Task: estimate the VASP (HSE06, coarse mesh) result for Ga₄As₃Sb.
Answer: second-order radiative rate coefficient B 0.570 10⁻¹⁰ cm³/s, log10(direct Auger coefficient C_n) -31.44 cm⁶/s and valley offset ΔE from Γ to the lower of X and L 0.417 eV

Task: estimate the golden rule on k·p from HSE with spin-orbit coupling, exact exchange interpolated by composition result for GaIn₃As₃P subjected to a strain of +2%.
Answer: second-order radiative rate coefficient B 0.783 10⁻¹⁰ cm³/s

Q: What does VASP (HSE06, coarse mesh) give for AlGaIn₂Sb₄ subjected to a strain of −2%?
A: The second-order radiative rate coefficient B is 1.93 10⁻¹⁰ cm³/s, the log10(direct Auger coefficient C_n) is -27.66 cm⁶/s and the valley offset ΔE from Γ to the lower of X and L is -0.0907 eV.

Task: estimate the golden rule on k·p from HSE with spin-orbit coupling, exact exchange interpolated by composition result for GaSb subjected to a strain of +1.4%.
Answer: second-order radiative rate coefficient B 2.32 10⁻¹⁰ cm³/s

Task: estimate the VASP (mBJ) result for Ga₃InAs₄ subjected to a strain of +1.4%.
Answer: second-order radiative rate coefficient B 0.603 10⁻¹⁰ cm³/s, log₁₀ C_p (direct Auger) -28.42 cm⁶/s and valley offset ΔE from Γ to the lower of X and L 0.483 eV

Q: What does VASP (HSE06, coarse mesh) give for AlIn3Sb4 at −2% strain?
A: The second-order radiative rate coefficient B is 1.85 10⁻¹⁰ cm³/s, the log₁₀ C_p (direct Auger) is -28.86 cm⁶/s and the valley offset ΔE from Γ to the lower of X and L is 0.256 eV.

Q: What does VASP (HSE06, coarse mesh) give for In2AsP at +0.6% strain?
A: The second-order radiative rate coefficient B is 0.566 10⁻¹⁰ cm³/s, the log10(direct Auger coefficient C_n) is -30.08 cm⁶/s and the valley offset ΔE from Γ to the lower of X and L is 0.979 eV.

Task: estimate the VASP (HSE06, coarse mesh) result for Ga3InSb4 at −0.8% strain.
Answer: second-order radiative rate coefficient B 0.702 10⁻¹⁰ cm³/s, log₁₀ C_p (direct Auger) -27.13 cm⁶/s and valley offset ΔE from Γ to the lower of X and L 0.311 eV

Task: estimate the golden rule on k·p from HSE with spin-orbit coupling, exact exchange interpolated by composition result for GaIn₃As₄ subjected to a strain of −2%.
Answer: second-order radiative rate coefficient B 0.957 10⁻¹⁰ cm³/s

Q: What does VASP (mBJ) give for AlGaIn2As2Sb2 at −1.2% strain?
A: The second-order radiative rate coefficient B is 0.297 10⁻¹⁰ cm³/s, the log10(direct Auger coefficient C_n) is -29.13 cm⁶/s and the valley offset ΔE from Γ to the lower of X and L is 0.125 eV.

Q: What does VASP (HSE06, coarse mesh) give for Ga₃InAs₃P subjected to a strain of +1.2%?
A: The second-order radiative rate coefficient B is 1.05 10⁻¹⁰ cm³/s, the log₁₀ C_p (direct Auger) is -29.25 cm⁶/s and the valley offset ΔE from Γ to the lower of X and L is 0.446 eV.

Q: What does golden rule on k·p from HSE with spin-orbit coupling, exact exchange interpolated by composition give for InSb subjected to a strain of −0.3%?
A: The second-order radiative rate coefficient B is 0.431 10⁻¹⁰ cm³/s.